First-principles data

crystal; symmetry; theory; remark; result
Mg2ScTaO6; R3; r²SCAN; -; "elastic constant C13 103.1 GPa; elastic constant C33 283.8 GPa; elastic constant C44 96.06 GPa; Poisson's ratio (Hill average) 0.270; longitudinal speed of sound in a polycrystal 7.354 km/s; transverse speed of sound in a polycrystal 4.131 km/s"
Mn2Rh3Ge; P6_3/mmc; r²SCAN; not the ground state; "elastic constant C13 116.3 GPa; elastic constant C33 302.2 GPa; elastic constant C44 42.54 GPa; largest spin moment on one atom 4.265 μB; Poisson's ratio (Hill average) 0.338; longitudinal speed of sound in a polycrystal 5.280 km/s"
ReCoIn; I4mm; LDA; -; "elastic constant C13 162.8 GPa; elastic constant C33 276.2 GPa; elastic constant C44 67.08 GPa; largest spin moment on one atom 0.000 μB; Poisson's ratio (Hill average) 0.346; longitudinal speed of sound in a polycrystal 4.679 km/s"
Nb2CoZn; P4/mmm; PBEsol; -; "elastic constant C13 147.2 GPa; elastic constant C33 236.6 GPa; elastic constant C44 114.0 GPa; Poisson's ratio (Hill average) 0.335; longitudinal speed of sound in a polycrystal 5.521 km/s; transverse speed of sound in a polycrystal 2.748 km/s"
Mg2ZrGeO6; R3; r²SCAN; -; "elastic constant C13 117.5 GPa; elastic constant C33 315.8 GPa; elastic constant C44 108.9 GPa; Poisson's ratio (Hill average) 0.269; longitudinal speed of sound in a polycrystal 8.273 km/s; transverse speed of sound in a polycrystal 4.651 km/s"
MgCd2HgTe4; P3m1; r²SCAN; -; "elastic constant C13 25.97 GPa; elastic constant C33 68.05 GPa; elastic constant C44 11.33 GPa; Poisson's ratio (Hill average) 0.346; longitudinal speed of sound in a polycrystal 3.179 km/s; transverse speed of sound in a polycrystal 1.542 km/s"
Ti2BiAs; R-3m; PBEsol; -; "elastic constant C13 79.11 GPa; elastic constant C33 151.3 GPa; elastic constant C44 74.35 GPa; Poisson's ratio (Hill average) 0.288; longitudinal speed of sound in a polycrystal 4.565 km/s; transverse speed of sound in a polycrystal 2.489 km/s"
V2WFe2; R-3m; r²SCAN; doubtful; "elastic constant C13 119.8 GPa; elastic constant C33 283.7 GPa; elastic constant C44 95.03 GPa; largest spin moment on one atom 2.524 μB; Poisson's ratio (Hill average) 0.275; longitudinal speed of sound in a polycrystal 5.614 km/s"